First-principles data

NiAu4Ag (P4/mmm, tetragonal) / EAM (force field) (remark: without LO-TO splitting) / highest zone-center phonon frequency 192 cm-1
Mo2GeSi3 (P4/mmm, tetragonal) / HSE (remark: without LO-TO splitting) / highest zone-center phonon frequency 444 cm-1
In2Ga3NAs4 (R3m, rhombohedral), biaxially strained by +1% in the (0001) plane / PET-OMat-S (machine-learned potential) (remark: without LO-TO splitting) / highest zone-center phonon frequency 541 cm-1
Pb2AlTaO6 (Fm-3m, cubic) / LDA (remark: without LO-TO splitting) / highest zone-center phonon frequency 849 cm-1